Calculated properties

Formula; Case; Method; Remark; Result
an interstitial N2 molecule in amorphous In-Ga-Zn oxide (In:Ga:Zn = 3:2:1); at a site beside a void where it rests at charge 0 as an N2 molecule, with N bonded to no metal, and N bonded to no metal, Fermi level at the conduction band minimum, against N2 gas; HSE06 (relaxed in HSE06); "a learned potential made the glass; not checked against measurements; without dispersion; one site in one model"; defect formation energy E^f[X^q] for q = 0 0.62 eV
interstitial O2 molecule in amorphous In-Ga-Zn oxide (In:Ga:Zn = 4:2:3); at a site beside a void where it rests at charge -1 as a superoxide ion, with O bonded to Zn at 2.10 Å, Zn at 2.17 Å, and O bonded to Zn at 2.05 Å, Zn at 2.48 Å, Fermi level at the conduction band minimum, against O2 gas; r2SCAN; "a learned potential made the glass; not checked against measurements, and a related check on crystals missed; without dispersion; one site in one model; includes a lasting rearrangement of the glass"; defect formation energy E^f[X^q] for q = -1 0.42 eV
B2/IrSi(011), Si-terminated, axes b < a < c; -; r2SCAN+rVV10//rev-vdW-DF2; the same calculation in rev-vdW-DF2 missed its lab check; formation energy ΔEf with respect to gaseous BH3 and H2 -1.23 eV
adsorbed Al(N(CH3)2)(C2H5) on γ-TiAl(110) with Al termination; -; r2SCAN+rVV10//rev-vdW-DF2; "the same calculation in rev-vdW-DF2 missed its lab check; the slab's lower magnetic state isn't used"; ΔEf [Al(s), CH4(g), NH3(g), H2(g) reference] 1.41 eV
cyclo[C(CC)CCC(CH)CHCH] adsorbed on Ru(10-15); -; RPBE//rev-vdW-DF2; the same calculation in rev-vdW-DF2 missed its lab check; formation energy ΔEf with respect to gaseous CH4 and H2 12.40 eV
CH3CH(CH3)NH adsorbed on the Al/Ni termination of NiAl(110); -; optB88-vdW//rev-vdW-DF2; the same calculation in rev-vdW-DF2 missed its lab check; formation energy referenced to gas-phase CH4, NH3 and H2 1.29 eV
atomic Mo adsorbed on Si-terminated tetragonal MoSi2(112) precovered with 12.1 O per nm²; 1.24 nm² cell; RPBE//rev-vdW-DF2; "the same calculation in rev-vdW-DF2 missed its lab check on clean surfaces; the surface itself rearranges; the layer rearranges into a higher form than its reference, and a lower one may exist; an adsorbed atom has sunk below the surface; the layer has a lower arrangement that the search missed; may include a further rebuilding of the surface"; "formation energy, Mo(s) reference 0.65 eV; adsorption energy relative to that on the clean surface (positive = destabilized) 0.17 eV"
CH3C adsorbed on Si-terminated Mo3Si(110); -; RPBE//rev-vdW-DF2; the same calculation in rev-vdW-DF2 missed its lab check; formation energy ΔEf with respect to gaseous CH4 and H2 2.43 eV
N on O's site in amorphous In-Ga-Zn oxide (In:Ga:Zn = 2:2:1); at an O site originally bonded to Ga at 1.83 Å, Ga at 1.99 Å, In at 2.14 Å, Fermi level at the conduction band minimum, against ½N2 and ½O2; HISS; "a learned potential made the glass; not checked against measurements, and a related check on crystals missed; a single hole may be bound too weakly; one site in one model"; defect formation energy E^f[X^q] for q = 0 4.52 eV
MoCp(CO)(NO) adsorbed on Mo(321); -; optB88-vdW//rev-vdW-DF2; "the same calculation in rev-vdW-DF2 missed its lab check; some starts fell apart, so it may be short-lived"; formation energy referenced to solid Mo and gas-phase CH4, H2O, NH3 and H2 4.66 eV
CHCHCO adsorbed on the Ni (111) facet; -; optB88-vdW//rev-vdW-DF2; the same calculation in rev-vdW-DF2 missed its lab check; formation energy referenced to gas-phase CH4, H2O and H2 3.64 eV
F on O's site in amorphous In-Ga oxide (In:Ga = 1:5); at an O site originally bonded to Ga at 1.85 Å, Ga at 1.87 Å, Ga at 1.95 Å, Fermi level at the conduction band minimum, against ½F2 and ½O2; r2SCAN; "a learned potential made the glass; not checked against measurements; one site in one model; may include the glass's own relaxation; the ion has left its site, so it's more like an interstitial near a neutral vacancy"; defect formation energy E^f[X^q] for q = -1 0.55 eV
interstitial H in amorphous InGaZnO4 (cooled at 3 K/ps); mean over 3 sites with 1 In + 1 Ga around the hydroxyl's O, Fermi level at the conduction band minimum, against ½H2; HSE06; "a learned potential made the glass; not checked against measurements"; defect formation energy E^f[X^q] for q = +1 -0.74 eV
single N-for-O substitution in amorphous-phase Ga2O3; O site, d(Ga–O) = 1.81, 1.87, 1.92 Å in the defect-free cell, EF = E_CBM, chemical potentials from ½N2 and ½O2; DD-PBE0; "a learned potential made the glass; not checked against measurements, and a related check on crystals missed; a single hole may be bound too weakly; one site in one model"; defect formation energy E^f[X^q] for q = 0 4.91 eV
RhO(CH2CHCHCH2) adsorbed on the Rh (211) facet; -; optB88-vdW//rev-vdW-DF2; the same calculation in rev-vdW-DF2 missed its lab check; ΔEf [Rh(s), CH4(g), H2O(g), H2(g) reference] 2.66 eV
interstitial O in amorphous In-Ga oxide (In:Ga = 1:1); mean over sites, Fermi level at the conduction band minimum, against ½O2; r2SCAN; "a learned potential made the glass; not checked against measurements, and a related check on crystals missed"; "defect formation energy E^f[X^q] for q = 0 0.92 eV; defect formation energy E^f[X^q] for q = -2 -0.68 eV"
oxygen interstitial defect in amorphous In-Ga-Zn oxide of metal composition In:Ga:Zn = 2:3:1; at a site where it rests at charge 0 as a peroxide ion, with O bonded to Ga at 1.91 Å, In at 2.13 Å, and O bonded to Zn at 2.05 Å, In at 2.25 Å, In at 2.62 Å, Fermi level at the conduction band minimum, against ½O2; HISS; "a learned potential made the glass; not checked against measurements, and a related check on crystals missed; one site in one model"; "defect formation energy E^f[X^q] for q = 0 1.03 eV; defect formation energy E^f[X^q] for q = -2 -1.77 eV"
amorphous indium zinc oxide (2:1 In:Zn) with one O replaced by F; averaged over sites, EF = CBM, ½F2 and ½O2 references; r2SCAN; "a learned potential made the glass; not checked against measurements; only 8 of 16 sites gave a value; the sites that gave a value needn't be typical; some sites trap no further electrons; some of its traps are shallow in r2SCAN, and may ionise in a larger cell"; defect formation energy E^f[X^q] for q = -1 0.78 eV
interstitial oxygen in amorphous indium zinc oxide (In:Zn = 1:1); at a site where it rests at charge 0 as a peroxide ion, with O bonded to Zn at 1.94 Å, In at 2.22 Å, Zn at 2.38 Å, and O bonded to Zn at 1.95 Å, In at 2.28 Å, Zn at 2.47 Å, Fermi level at the conduction band minimum, against ½O2; HSE06; "a learned potential made the glass; not checked against measurements, and a related check on crystals missed; one site in one model"; "defect formation energy E^f[X^q] for q = 0 1.03 eV; defect formation energy E^f[X^q] for q = -2 0.02 eV"
MoN(PF3)2 bound to the (001) face of β-Mo2N terminated by both molybdenum and nitrogen; -; r2SCAN+rVV10//rev-vdW-DF2; the same calculation in rev-vdW-DF2 missed its lab check; formation energy referenced to solid Mo and gas-phase HF, PH3, NH3 and H2 -5.09 eV
SiI2OCH3 adsorbed on Si-terminated TaSi2(10-12); -; RPBE//rev-vdW-DF2; the same calculation in rev-vdW-DF2 missed its lab check; formation energy, gas references CH4, H2O, SiH4, HI and H2 -0.88 eV
SiHF2 adsorbed on the Co/Si termination of CoSi2(110); -; optB88-vdW//rev-vdW-DF2; the same calculation in rev-vdW-DF2 missed its lab check; formation energy referenced to gas-phase HF, SiH4 and H2 -3.40 eV
Cl on O's site in amorphous In-Ga-Zn oxide (In:Ga:Zn = 10:1:1); at an O site originally bonded to In at 2.08 Å, Zn at 2.09 Å, In at 2.11 Å, In at 2.52 Å, Fermi level at the conduction band minimum, against ½Cl2 and ½O2; HISS; "a learned potential made the glass; not checked against measurements; one site in one model; may include the glass's own relaxation"; defect formation energy E^f[X^q] for q = +1 1.06 eV
Ni(CO) adsorption on Ni-terminated δ-Ni2Si(100), axes ordered b < a < c; -; optB88-vdW//rev-vdW-DF2; the same calculation in rev-vdW-DF2 missed its lab check; ΔEf [Ni(s), CH4(g), H2O(g), H2(g) reference] 0.83 eV